First-principles data

clean nickel (111) surface, ordered monolayer of the alkyne C20H38 (R-C≡CH → RCC* + ½ H2, R = octadecyl), Γ = 4.81 molecules nm⁻², 1/cell | optB88-vdW on rev-vdW-DF2 geometries (remark: this kind of calculation missed its lab check; such changes were mostly too negative; noisy by about 0.05 eV) | work function shift ΔΦ on coating -1.47 eV
interstitial F near the a-HfO2/a-In3GaZn2O8 interface, 0.6 Å into the amorphous HfO2 from interface 2, bonded to 1 Hf at charge +1, bonded to 2 Hf at charge -1, Fermi level at the VBM of amorphous In3GaZn2O8, against F2 molecules | HISS (remark: one site in one model; includes a wider rearrangement of the stack; not converged with the cell's size; not checked against measurements) | formation energy (q = 0) -0.86 eV | formation energy (q = -1) 0.56 eV
reaction Ni(EtCp)2* → Ni(EtCp)* + (EtCp)* on Al/Ni-terminated NiAl(110) precovered with 2.4 (EtCp) per nm², slab cell with a surface area of 1.64 nm² | optB88-vdW//rev-vdW-DF2 (remark: the same calculation in rev-vdW-DF2 missed its lab check on clean surfaces' barriers; the layer rearranges into a higher form than its reference, and a lower one may exist; the search may have missed a lower arrangement of the layer; DFT didn't follow the whole path; the saddle is mainly another motion than the bond's breaking) | activation barrier relative to the adsorbed reactant 2.43 eV | apparent activation energy relative to the gas-phase reactant 1.23 eV
H_i in the interfacial region of Si3N4 on Si(111), 1.3 Å from interface 2 in a-Si3N4, bonded to 1 N for q = +1 and to 1 N for q = -1 | HSE06 (remark: one site in one model; its rebonding leaves an atom further out short of a bond; the H stays a proton, with its electrons on the stack's own atoms) | net spin magnetic moment in charge state 0 1 Bohr magnetons | d_min of the H atom (bond to N, q = 0) 1.013 Å | Q(H) from IAO analysis, charge state 0 0.31 e | largest Hirshfeld atomic magnetic moment, on Si, in charge state 0 0.44 Bohr magnetons
gas-phase reaction Hf(MeCp)2(CH3)2 + SiF(OH)(OSiH3)2 → Hf(OSiF(OSiH3)2)(MeCp)(CH3)2 + MeCpH, second reactant: a molecular model of a silanol beside a fluoride; surface modeled: silica; MeCpH: 1-methylcyclopentadiene | transition-state theory with Eckart tunneling on PBE0-D3(BJ)//ωB97X-D3(BJ) (remark: not checked against measurements; part of the path wasn't followed, so the barrier may be higher) | log10 of the high-pressure-limit rate constant (cm³ molecule⁻¹ s⁻¹) at 100 °C -23.4 | log10 of the high-pressure-limit rate constant (cm³ molecule⁻¹ s⁻¹) at 200 °C -22.3 | log10 of the high-pressure-limit rate constant (cm³ molecule⁻¹ s⁻¹) at 300 °C -21.5 | log10 of the high-pressure-limit rate constant (cm³ molecule⁻¹ s⁻¹) at 400 °C -20.9
CH3CHO adsorbed on Ir(100) | optB88-vdW//rev-vdW-DF2 (remark: the same calculation in rev-vdW-DF2 missed its lab check; some starts fell apart, so it may be short-lived) | E_ads (negative if bound) -1.16 eV | ΔE_form with CH4, H2O and H2 gases as the energy reference 1.33 eV
bare Ru(0001) surface, C atom (bonded to 3 H and C, and to Ru of the surface) of intact adsorbed Ru(acac)3, areal coverage of 0.63 per square nanometer | RPBE ΔSCF on r2SCAN+rVV10 geometries (remark: not checked against measurements; partly dissociated, with a bond stretched by over 18%) | work-function-corrected C 1s binding energy shift vs. C with 4 bonded H neighbours in CH4 vapour (Φ of the adsorbate-free surface added) -1.07 eV
clean rutile SnO2 (110) surface, ordered monolayer of the carboxylic acid C13H26O2 (R-COOH → RCOO* + H*, R = dodecyl, H* on a surface anion) | rev-vdW-DF2 (remark: not checked against measurements; sensitive to the slab's thickness; a small difference, which magnifies errors) | differential reaction energy per molecule from 2.33 to 3.11 molecules/nm² (negative = favorable) -2.8 eV
fluorinated (-111)-oriented slab of monoclinic HfO2 with 18.3 × 10¹⁴ fluorine atoms per cm², top Hf atom (originally bonded to 6 F; already out on the surface, 6.3 Å from its lattice site) carrying 2 CH3COO (the surface has 2 F fewer), reconstructed surface, 1.31 nm² cell | r2SCAN+rVV10 (remark: the surface has many rebuilt forms, and lower ones may exist; the surface is metastable, as it has a lower form) | Bader charge on Hf 2.81 e | total Bader charge on the ligands -1.28 e | outward relaxation of the Hf atom -1.37 Å | shortest bond length between the Hf atom and the surface 2.06 Å | number of bonds anchoring the hafnium atom to the surface that remain 3
polar orthorhombic (Pca21) HfO2 with Sn on 6.25% of the cation sites, +2% biaxially strained (111) film, disorder represented by a single Hf30Sn2O64 SQS, concerted polarization flip along the tetragonal pathway | r2SCAN+rVV10 (remark: the tetragonal structure is distorted) | mean anion shift relative to the cation sublattice 0.508 Å | effective charge per anion over the polarization reversal path -1.92 e
AlN(0001), with three F for every four top Al atoms, surface Al atom (bonded to 3 N, and to Cl of the adsorbate; 1.7 Å below the adsorbate-free surface's top heavy atom) beside reacted SiMe3Cl (split into C3H9Si (on F) and Cl (on Al)), coverage 1.00 per nm² | PBEsol ΔSCF on r2SCAN+rVV10 geometries (remark: its lab check passed, but had no case like this; the slab has an unscreened polarization field; the slab's own field lowers the top's lines by roughly 0.55 eV against the substrate's; other products may be lower) | EB(Al 2p3/2) − EB(substrate Al 2p3/2) -0.11 eV
gaseous AsCl2(NiPr2)⁻, doublet, anion of: dichloro(diisopropylamino)arsine | ωB97X-D3(BJ) | As Hirshfeld charge 0.21 e | Hirshfeld charge on each Cl atom -0.46 e | summed Hirshfeld atomic charges of the diisopropylamido ligand -0.28 e | Hirshfeld spin on As 0.75 | Hirshfeld Nα − Nβ for each Cl atom 0.07 | NiPr2 ligand Hirshfeld spin population 0.11
hydroxylated α-Al2O3(0001), with 15.3 bridging OH per nm², one impact of a neutral 25 eV Ar atom, incident along the normal, aimed at a point 0.1 Å from the highest Al atom, on a line that passes 1.63 Å from H 0.8 Å above the top and 1.67 Å from H 0.8 Å above the top, slab at 0 K, depths below the host's highest atom, negative above it | r2SCAN molecular dynamics (remark: the total energy wasn't well conserved; one trajectory, not a mean) | projectile KE after 1.2 fs 25.04 eV | projectile KE after 7.1 fs 24.95 eV | projectile KE after 13 fs 24.01 eV | projectile KE after 19 fs 19.79 eV | projectile KE after 27 fs 7.71 eV | projectile KE after 30 fs 3.29 eV
β-Si3N4(0001) with 6.0 NH2 and 6.0 NH per nm², band of the rock of NH2 bonded to Si (mixed with the antisymmetric Si-N stretch of NH bonded to two Si; the 3rd highest in wavenumber of 3 such; one mode per cell) at the reacting site before the step N-H* + N-Hf(NH2)3* → (N)2Hf(NH2)2* + NH3 (earlier: HfCl4 binds at N-H and loses Cl as HCl, then NH3 replaces the grafted group's Cl with NH2, releasing HCl (three times)), 1.5 nm² cell | GGA-PBEsol (remark: not checked against measurements; less sure, as it couples to atoms that were held; rough, from few k-points) | IR intensity per cell summed over both in-plane directions 82 km/mol
bare TiSi2 (001) substrate (C54 phase), surface Ti atom (bonded to 8 Si, and to N of the adsorbate; 0.2 Å above the adsorbate-free surface's top heavy atom) beside intact adsorbed Zr(NMe2)4, areal coverage of 0.64 per square nanometer | r2SCAN+rVV10 (remark: the thin slab distorts; the surface is metastable, as it has a lower form; a bond of the surface opens) | shortest Ti-Si bond distance 2.62 Å | longest Ti-Si bond distance 2.87 Å | Ti–N bond length to the adsorbate 2.22 Å
H at an interstitial site in amorphous In-Si oxide (In:Si = 5:1 at. ratio), averaged over samples | DD-PBE0 + transition-state theory with r2SCAN prefactors (remark: a learned potential made the glass; the activation energy is too high, to judge by measurements on In-Ga-Zn oxides) | base-10 logarithm of the defect diffusivity in cm²/s at 100 °C in the +1 charge state -19.3 | base-10 logarithm of the defect diffusivity in cm²/s at 200 °C in the +1 charge state -15.5 | base-10 logarithm of the defect diffusivity in cm²/s at 300 °C in the +1 charge state -13.0 | base-10 logarithm of the defect diffusivity in cm²/s at 400 °C in the +1 charge state -11.3
TaF5* dissociation into TaF4* and F* on Si-terminated TaSi2(10-12) with 6.5 preadsorbed I atoms per nm², slab cell with a surface area of 1.53 nm² | r2SCAN+rVV10//rev-vdW-DF2 (remark: the same calculation in rev-vdW-DF2 missed its lab check on clean surfaces' barriers; the search may have missed a lower arrangement of the layer; it binds differently on the clean surface) | ΔETS relative to the clean surface (gas-phase reference for both) 1.48 eV
interstitial H near the interface of HfO2/SiO2 on Si(110), 6.5 Å into the Si from interface 1, the upper (110) face of Si against SiO2, bonded to 2 Si at charge +1, bonded to 1 Si at charge -1 | r²SCAN (remark: one site in one model; shallow levels aren't counted) | q(EF = E_VBM), Si 1 e | equilibrium defect charge for the Fermi level at EC of Si -1 e
amorphous In-Zn oxide (In:Zn = 1:2), O atom (bonded to 2 In and 2 Zn at 1.99 to 2.14 Å), defect-free, quenched sample 6 | r²SCAN (remark: such values missed their lab check; a learned potential made the glass) | ¹⁷O NMR quadrupolar coupling parameter C_Q -2.56 MHz | quadrupolar asymmetry parameter ηQ 0.64
hexagonal SiC in P63mc, #186, C interstitial at the C-core 90° basal Shockley partial dislocation, 4H polytype, Burgers vector 1/3⟨1-100⟩, line along ⟨11-20⟩, glide plane (0001), core structure: glide set, with the single-period reconstruction, one defect per 12.3 Å of line | r²SCAN (remark: this method missed its lab check in Si; may include the metastable core's own relaxation) | dislocation binding energy for a Fermi level 0.51 eV above the valence band maximum, positive if attractive 4.81 eV | dislocation binding energy for a Fermi level 2.07 eV above the valence band maximum, positive if attractive 5.81 eV
a-GaZnO (Ga:Zn = 1:1), Zn atom (bonded to 3 O; to 4 O without the defect; 1.88 Å from the defect) at an O vacancy (charge 0; the missing O was bonded to 1 Ga and 3 Zn; nearest metals Zn at 1.5 Å, Zn at 1.6 Å, Zn at 1.9 Å, Ga at 1.9 Å and Zn at 3.7 Å) | r²SCAN (remark: such values missed their lab check; a learned potential made the glass) | ⁶⁷Zn quadrupolar coupling constant C_Q -22.9 MHz | quadrupolar asymmetry parameter ηQ 0.79
pristine InP(110), W atom (in F5W; bonded to 5 F, and to P of the surface) of the adsorbed product of the step WF6 → WF5* + F*, areal coverage of 0.68 per square nanometer | HSE06 ΔSCF on r2SCAN+rVV10 geometries (remark: its lab check passed, but had no case like this; its calibration, in a metal, may not carry over; the product may have lower forms; less sure, as electrons probably drifted into a level that the hole pulls down; less sure for a transition metal in a compound) | W 4f7/2 core-level binding energy (CLBE, from the surface's pre-adsorption vacuum level, aligned to one measured peak) 40.79 eV
cubic WN in Pm-3m, #221, Fe_N center | r²SCAN | QTAIM atomic charge q(Fe) 0.57 e | local magnetic moment on Fe 2.77 Bohr magnetons | relaxation volume ΔV_rel 4.8 Å^3 | shortest iron-nitrogen distance 2.11 Å | shortest iron-tungsten distance 2.64 Å
substitutional Co at the Ru site of the Σ5 (210)[001] symmetric tilt grain boundary in CsCl-type RuAl, solute swapped for a Ru atom 1.6 Å from the plane of the boundary, one per 1.19 nm² of boundary area | r²SCAN (remark: not checked against measurements) | ΔE_seg from a substitutional site in bulk RuAl (negative = attractive) -0.07 eV
Ag in Fm-3m, free-standing 0.71 nm thick (111) film, 3 atomic layers, with 6.9 O atoms/nm² adsorbed in an ordered layer on the top face | r²SCAN (remark: magnetic here, unlike the bulk, perhaps spuriously) | O height above the topmost atom of the film 1.14 Å | d_min(O_ads–Ag) 2.10 Å
H/Ge(111) at a coverage of one H on every top-layer Ge atom, etch step (*Ge)SiHCl2 + HF(g) → *GeH + SiHCl2F(g) (HF breaking the last Si-Ge back bond), A_cell = 1.25 nm² | r2SCAN+rVV10 (remark: its k-points omit Γ, so the gap may be too wide) | slab valence band maximum (VBM) including surface states, relative to vacuum, before reaction -4.91 eV | vacuum-referenced lowest unoccupied eigenvalue of the slab prior to the step -3.42 eV | highest occupied energy level of the slab relative to vacuum after the reaction step and removal of any gaseous product -4.69 eV
clean MgO(100), ordered monolayer of the sulfonic acid C4H10O3S (R-SO3H → RSO3* + H*, R = butyl, H* on a surface anion), Γ = 3.25 molecules nm⁻², 2/cell | optB88-vdW on rev-vdW-DF2 geometries (remark: this kind of calculation missed its lab check; such changes were mostly too negative) | WF shift vs. uncoated substrate (flat-band vacuum-level step) 1.29 eV
net deposition reaction 5Ti(CH3)Cl3(g) + 21SiH3Cl(g) = Ti5Si3(s) + 18SiH2Cl2(g) + 11H2(g) + 5CH4(g) | ωB97M-V with measured sublimation enthalpies and rev-vdW-DF2's formation energy of the solid (remark: this method missed its lab check) | change in enthalpy on reaction, ΔH, at 298 K -9.05 eV
near-interfacial nitrogen vacancy in the Al2O3/GaN(0001) system, depth 0.9 Å in the GaN, N-polar (000-1) face against Al2O3, interface 2 | r²SCAN (remark: one site in one model; shallow levels aren't counted; a lower state of another sort isn't counted) | thermodynamically stable charge state for EF at the GaN valence band maximum 3 e | q (EF at GaN CBM) 1 e
AlN in the flat-layer P6_3/mmc-type hexagonal structure (planarity imposed), 8.33% of cation sites occupied by Y, Al44Y4N48 SQS supercell, one configuration, coherent with wurtzite (0001) at +2% biaxial strain | r2SCAN+rVV10 (remark: not checked against measurements) | energy above the wurtzite film 270.4 meV per formula unit
Mg-doped InAlP2 (P-4m2, 1.4×10²¹ cm⁻³, 12.5% of In sites substituted), ordered alloy, periodically repeated neutral dopants, lattice constants fixed at the undoped r2SCAN values, no SOC | LAK on r2SCAN geometries (remark: the same calculation in HSE06 missed its lab check) | calculated ΔEg (undoped host, same hole density, jellium background) 0.048 eV | Drude effective mass of the pure host with as many valence-band holes on a homogeneous negative background 0.740 mₑ | unscreened plasma energy Ep of the host crystal with the same hole density compensated by jellium instead of dopant ions 1.59 eV
ethanethiol adsorbed on clean Re(0001), intact molecule, surface coverage 0.95 nm^-2 | rev-vdW-DF2 (remark: the same calculation in r2SCAN+rVV10 missed its lab check; at best metastable, as a reacted form is lower in r2SCAN+rVV10) | adsorption energy E_ads (negative = exothermic) -1.64 eV